* orthorhombic MgZn2S3 (Imm2, no. 44): LDA computed band gap 2.21 eV
* monoclinic Y3Mn2Ge7 (P2/m, no. 10), neutral vacant germanium site (site 3 of 4), supercell size: 24 atoms, reference: pure elements: AM05 (remark: doubtful: it includes the strain energy of another functional's geometry) defect formation energy 2.15 eV
* tetragonal Ag4Sn (110) (I4/m, no. 87), 4.6 Å thick film: HSE06 (remark: doubtful) average DOS within approximately ±0.2 eV of the Fermi level 0.361 states/eV per atom
* rhombohedral Ni3ZnO7 (R-3, no. 148), sulfur replacing oxygen (next to 3 Ni), 1 out of 28: r2SCAN computed maximum gap around the Fermi energy 1.067 eV, computed gap between the highest occupied and lowest unoccupied levels 1.067 eV
* tetragonal Ni5InTe (P4/mmm, no. 123), neutral interstitial hydrogen atom, 28-atom simulation cell: HSE06 average DOS within approximately ±0.4 eV of the Fermi level 0.400 states/eV per atom
* rhombohedral Hf2CSn (R3m, no. 160): r²SCAN+SOC average DOS within approximately ±0.2 eV of the Fermi level 0.329 states/eV per atom, avg. Fermi velocity vF 6.717 10⁵ m/s
* MgZn2WO6 (R3), Cu substituting for Zn (3-fold site), 1 in 8: r2SCAN (remark: doubtful: the run may have ended in a false, metastable or unconverged electronic or spin state) substitution energy E_sub 2.55 eV
* InGa2B2P5 (R3m): HSE06 computed maximum gap around the Fermi energy 0.771 eV, computed gap between the highest occupied and lowest unoccupied levels 0.771 eV